PBEsol predicts that Mo migration by the interstitial mechanism in HfO2 in Pca21 (path: the lowest for long-range travel along one line, charge +2) (remark: a change of spin could lower the barrier; a rival form or path lies close; not checked against measurements) has a migration volume (positive if pressure raises the barrier) of -0.5 Å³, a slope of the migration barrier with tensile biaxial strain in the (001) plane of 67 meV/% and a slope of the migration barrier with tensile strain under uniaxial stress along [100] of -11 meV/%.
HSE06-D3(BJ)//r²SCAN+rVV10 predicts that the reaction BH3(g) → BH2* + H* (dissociative adsorption) at the two atoms of one dimer (bare Ge and bare Ge) on clean Ge-terminated Si(001)-(2×1) (three Ge layers) (2.36 nm² supercell) (remark: not checked against measurements) has an adsorption energy before reaction (negative if bound) of -1.41 eV and a reaction energy (from the separated reactants to the product) of -1.42 eV.
r2SCAN gives an In atom (bonded to 5 O; 3.45 Å from the defect) at interstitial H (charge +1; as a hydroxyl; nearest metals Ga at 2.3 Å, Ga at 2.5 Å, In at 3.2 Å, Ga at 3.4 Å and In at 3.5 Å) in melt-quenched amorphous InGaZnO$_4$ (quench rate 270 K/ps) (remark: such values missed their lab check, which had only other elements; a learned potential made the glass; includes a lasting rearrangement of the glass) a quadrupole coupling C_Q of ¹¹⁵In of 72 MHz and a field-gradient asymmetry η of 0.47.
PBEsol ΔSCF on r²SCAN+rVV10 geometries predicts that an O atom (in C9H24HfN3O3; bonded to H and O) of the adsorbed product of the step O-Hf(NEtMe)3* + O3 → O-Hf(NEtMe)2(NMeCHMe-OOOH)* (earlier: Hf(NEtMe)4 binds at O-H and loses NEtMe as HNEtMe) on α-cristobalite SiO$_2$(101) surface with 4.9 single silanol groups per nm² (at a coverage of 0.61/nm²) (remark: not checked against measurements; the product may have lower forms; less sure, as electrons probably drifted into a level that the hole pulls down) has a core-level O 1s binding-energy shift (relative to O bonded to O in gaseous O3) of -2.18 eV.
scalar-relativistic ωB97M-V predicts that an isolated pair of neutral Y and Zr atoms (lowest electronic state found, head-on collision, by centre-of-mass energy) (remark: not checked against measurements) has a distance of closest approach (at 1000 eV) of 0.648 Å and a distance of closest approach (at 3000 eV) of 0.4641 Å.
rev-vdW-DF2 predicts that the reaction SiH(CH3)3* → SiH(CH3)2* + CH3* on Ru(0001) (remark: not checked against measurements) has a reaction energy (each species adsorbed separately) of -1.88 eV.
ωB97M-V//ωB97X-D3(BJ) gives the electron-attachment-induced cleavage of vapor-phase InBr$_2$I into neutral InBrI and the atomic bromine anion (remark: not checked against measurements) a thermochemical threshold energy at 0 K of -0.15 eV.
rev-vdW-DF2 predicts that atomic C on the mixed Ni/Si-terminated NiSi(111) surface (remark: the surface itself rearranges) has a net Bader charge on the adsorbate of -2.21 e, a work function change on adsorption (one adsorbate per 1.16 nm²) of -0.08 eV and a highest harmonic wavenumber of the adsorbate of 709 cm-1.